Simulation summary

* SrRhGa3 (100) surface (I4mm, tetragonal), 6.5 Å thick film: HSEsol (remark: doubtful: it includes the strain energy of another functional's geometry) E_surf 1.1 J/m2
* YTiIr2Al (I-4m2), (100) surface, 8.0 Å film: PBEsol work function 3.9 eV
* SrCaZn2Si2 (11-20) surface (P-3m1, trigonal), 4.2 Å thick film: BEEF-vdW work function 3.2 eV
* Pd4CuGaAs (P4/mmm): PBEsol DOS within ~0.4 eV of E_F 0.394 states/eV per atom
* MgZn5O6 (100) surface (C2/m, monoclinic), 12.8 Å thick film: HSE06 E_surf 0.7 J/m2
* Ga4Te5Se (P1, triclinic): HSE06 crystallographic density D_x 5.304 g/cm³, nearest-neighbor distance averaged over all atoms 2.539 angstrom, lattice parameter a 7.189 angstrom, b-axis lattice constant 7.222 angstrom, unit-cell parameter c 7.242 angstrom, average distance between Se and its 2 nearest neighbours 2.366 angstrom
* Au3Ag2Sn2 (C2/m), Mg substituting for Ag, 1 in 8: PBEsol substitution energy -1.0 eV
* Zr3TiMoC5 (Cm, monoclinic): MS-PBEl DOS within ~0.4 eV of E_F 0.230 states/eV per atom
* Mg2YGa4 (100) surface (C2/c, monoclinic), 8.1 Å thick film: LDA DOS within ~0.2 eV of E_F 0.620 states/eV per atom
* Ba2TaRuO6 (P4/mmm, tetragonal): BEEF-vdW DOS within ~0.4 eV of E_F 0.276 states/eV per atom, near-E_F spin polarization -5.53 %, maximum atom-resolved spin moment 0.321 μB
* Rb2PdF5 (P4/mmm, tetragonal): PBEsol DOS within ~0.4 eV of E_F 0.080 states/eV per atom
* Co2Pt2NiAl (C2/m, monoclinic): PBEsol incompressibility 225 GPa
* CaPd3Al2 (P6/mmm, hexagonal): HSE06 atomic volume 18 A^3/atom
* zinc diarsenide (ZnAs2) (P2_1/c, monoclinic): PBE0 calculated largest E_g near the Fermi energy 1.615 eV, calculated energy gap between occupied and unoccupied states 1.615 eV; vs experimental value: band gap 0.9 eV (298 K)
* Pb4Se3Te (Imm2, orthorhombic): HISS+SOC (remark: doubtful: the gap is so narrow that the bands may be crossed or inverted) calculated VBM–CBM gap 0.1 eV
* Na3CrH6 (R-3), Mn substituting for Cr, 1 in 7: MACE-MPA-0 (machine-learned potential) substitution energy 0.0 eV
* wolframite-type nickel molybdate, zirconium substitutional on nickel, substituted fraction x = 1/4: PBEsol (remark: not the ground state) net magnetic moment of the simulation cell (spin only) 4 μB, maximum atom-resolved spin moment 1.262 μB
* Zr2TiCu (110) surface (P4/mmm, tetragonal), 4.3 Å thick film: PBEsol calculated VBM–CBM gap 0.0 eV
* Sc3BiTe2, (001)-oriented slab, ca. 12 Å thick, in the ordered crystal's own setting: r²SCAN work function 3.2 eV
* La6Co2N (010) surface (C2/m, monoclinic), 7.7 Å thick film: r²SCAN DOS within ~0.2 eV of E_F 1.122 states/eV per atom
* Al2AsSb (C2/m, monoclinic): optPBE-vdW DOS within ~0.4 eV of E_F 0.375 states/eV per atom
* Sc6Sb2P (P-62m), neutral Sb vacancy, 27-atom cell: r²SCAN (remark: doubtful: the average over energy may be far from the value at the Fermi level itself, and can even change the other way) DOS within ~0.4 eV of E_F 1.044 states/eV per atom
* MgBe2Te3 (Cc, monoclinic): mBEEF (remark: doubtful: it includes the strain energy of another functional's geometry) ΔE_f -0.6 eV atom⁻¹
* Zr2FeIn (P4/mmm), (110) surface, 8.9 Å film: PBEsol DOS within ~0.2 eV of E_F 0.715 states/eV per atom, maximum atom-resolved spin moment 0.000 μB